First-principles data

BaCdSb2 (P4/nmm) was studied in hybrid DFT (HSE06), where its calculated band gap equals 0.00 eV.

Within DFT-LDA, ZnSiSbAs (Pc) (2 + 2 superlattice) is found to have a calculated band gap of 0.42 eV.

TiTa (Pmmn) was studied in hybrid DFT (HSE06), where its calculated band gap equals 0.00 eV.

A15 Mo3Pt (Pm-3n) was studied in hybrid DFT (HSE06), where its calculated band gap equals 0.00 eV. Experimentally, Mo3Pt (Pm-3n) has a band gap of 0 eV (A15, a metal, no gap).

Cd2TaN3 (Cmc21) was studied in hybrid DFT (HSE06), where its calculated band gap equals 2.24 eV.

ordered Ta0.5Nb0.5B2 (P6/mmm) (2 + 2 superlattice) was studied in BEEF-vdW, where its calculated band gap equals 0.00 eV.

AgIn3SbAsSe2 (Pmm2) (3 + 3 superlattice) was studied in DFT (PBEsol), where its calculated band gap equals 0.00 eV.

HfTiW4N2 (P4mm) (1 + 1 superlattice) was studied in hybrid DFT (HSE06), where its calculated band gap equals 0.00 eV.

Within SCAN, MgSnPAs (Cc) is found to have a calculated band gap of 1.27 eV.

RhSiS (P21/c) was studied in SOGGA11, where its calculated band gap equals 0.00 eV.

CoNiSi2 (P21/m) (1 + 1 superlattice) was studied in hybrid DFT (HSE06), where its calculated band gap equals 0.00 eV.

Within DFT (r2SCAN), Cu4Ge2Se3S3 (Pmm2) (1 + 1 superlattice) is found to have a calculated band gap of 0.00 eV.

Within PBEsol+DMFT, Co2PtPdCuSi (Pmm2) (1 + 1 superlattice) is found to have a calculated band gap of 0.00 eV.

Within PBEsol+DMFT, Ni4GeSi (P4/mmm) is found to have a calculated band gap of 0.00 eV.

Mg3ZnS2Te2 (Pmm2) was studied in hybrid DFT (HSE06), where its calculated band gap equals 2.27 eV.

Within hybrid DFT (HSE06), Cs2CaMgSb2 (P-4m2) is found to have a calculated band gap of 1.74 eV.

BaCuBi (P63/mmc) was studied in EV93, where its calculated band gap equals 0.00 eV.

Hf6PtPd (Pm-3) was studied in HSE12s, where its calculated band gap equals 0.00 eV.

PbSnTeSe (Pc) (2 + 2 superlattice) was studied in WC, where its calculated band gap equals 0.44 eV.

Within vdW-DF-cx, cubic perovskite CaNbO3 (Pm-3m) is found to have a calculated band gap of 0.00 eV.

Within DFT (r2SCAN), Nb2V2CrMoAl2 (Pmn21) (2 + 2 superlattice) is found to have a calculated band gap of 0.00 eV.

Within M08-SO, Ca6SeTeS4 (C2) is found to have a calculated band gap of 4.85 eV.

Within hybrid DFT (HSE06), CsRb3Pt2Bi2Sb2 (Amm2) (1 + 1 superlattice) is found to have a calculated band gap of 0.97 eV.

Within PBEsol+DMFT, PtPdNiGa (Pmmm) is found to have a calculated band gap of 0.00 eV.